Computed values

rev-vdW-DF2 predicts that Cu(P(CH3)3)(acac) adsorbed on Al-terminated θ-CuAl2(001) precovered with 8.2 O per nm² (1.83 nm² cell, acac: acetylacetonate) (remark: the surface itself rearranges; the layer rearranges into a lower form than its reference; it may split as it lands; the search may have missed a lower arrangement of the layer) has a shortest Cu–Al bond length between adsorbate and surface of 2.38 Å, a shortest bond from adsorbate Cu to surface Cu of 2.63 Å, a shortest O–Al bond length between adsorbate and surface of 1.79 Å, a shortest C–Al bond length between adsorbate and surface of 2.06 Å, a d_max(C-C) within the adsorbate of 1.54 Å and a maximum Cu–O bond distance in the adsorbate of 2.15 Å.